Calculated properties

Within DFT (r2SCAN), the 99Ru Mössbauer spectrum of tetragonal RuMn$_{2}$Nb$_{3}$ (P4/mmm) is found to have an isomer shift against Ru metal (Ru) of 0.06 mm/s, a quadrupole coupling (Ru) of 0.07 mm/s, a field gradient Vzz (Ru) of 0.84 ×10²¹ V/m² and a field gradient's asymmetry (Ru) of 0.00.
The 99Ru Mössbauer spectrum of tetragonal RuYLa$_{2}$Ca (P4/mmm) was studied in DFT (r2SCAN), where its isomer shift against Ru metal (Ru) equals 0.34 mm/s, its quadrupole coupling (Ru) equals -0.18 mm/s, its field gradient Vzz (Ru) equals -2.34 ×10²¹ V/m² and its field gradient's asymmetry (Ru) equals 0.00.
Within DFT (r2SCAN), the 99Ru Mössbauer spectrum of BaRuPoO6 (P312) is found to have an isomer shift against Ru metal (Ru) of 0.08 mm/s, a quadrupole coupling (Ru) of -0.03 mm/s, a field gradient Vzz (Ru) of -0.41 ×10²¹ V/m² and a field gradient's asymmetry (Ru) of 0.00.
The 99Ru Mössbauer spectrum of tetragonal Ru$_{2}$VTa$_{3}$ (P4/mmm) was studied in DFT (r2SCAN), where its isomer shift against Ru metal (Ru) equals -0.02 mm/s, its quadrupole coupling (Ru) equals -0.32 mm/s, its field gradient Vzz (Ru) equals -4.19 ×10²¹ V/m² and its field gradient's asymmetry (Ru) equals 0.00.
Within DFT (r2SCAN), the 99Ru Mössbauer spectrum of tetragonal Ga$_{2}$Ru$_{2}$SrB (P4/mmm) is found to have an isomer shift against Ru metal (Ru) of -0.35 mm/s, a quadrupole coupling (Ru) of -0.57 mm/s, a field gradient Vzz (Ru) of -7.37 ×10²¹ V/m² and a field gradient's asymmetry (Ru) of 0.97.
Within DFT (r2SCAN), the 99Ru Mössbauer spectrum of orthorhombic Ru$_{2}$SrGeN (Cmcm) is found to have an isomer shift against Ru metal (Ru) of -0.32 mm/s, a quadrupole coupling (Ru) of 0.68 mm/s, a field gradient Vzz (Ru) of 8.73 ×10²¹ V/m² and a field gradient's asymmetry (Ru) of 0.87.
The 99Ru Mössbauer spectrum of LaRuIn (C2/m) was studied in DFT (r2SCAN), where its isomer shift against Ru metal (Ru) equals -0.46 mm/s, its quadrupole coupling (Ru) equals 1.29 mm/s, its field gradient Vzz (Ru) equals 16.6 ×10²¹ V/m² and its field gradient's asymmetry (Ru) equals 0.69.
The 99Ru Mössbauer spectrum of hexagonal Al$_{3}$RuLa (P6$_{3}$/mmc) was studied in DFT (r2SCAN), where its isomer shift against Ru metal (Ru) equals -0.24 mm/s, its quadrupole coupling (Ru) equals -0.23 mm/s, its field gradient Vzz (Ru) equals -2.93 ×10²¹ V/m² and its field gradient's asymmetry (Ru) equals 0.00.